Calculated properties

compound, space group, case, theory, remark, result
ordered Hg0.5Zn0.5S, Cm, "uniaxially strained by +3% along [010], zero transverse strain", LDA, -, calculated band-gap energy 0.6 eV
MgSiN2, P-6m2, with the lattice vectors of MgGeN2, LDA, doubtful, electronic density of states near the Fermi level (within about 0.2 eV) 0.048 states/eV per atom
TlInV4O9, C2/m, -, PBE+U, -, magnetization M 0.3 μB/atom
brannerite-type ZnV2O6, -, under uniaxial strain of -1.2% in the [010] direction, PBEsol, doubtful, electron effective mass m* 1.48 m_0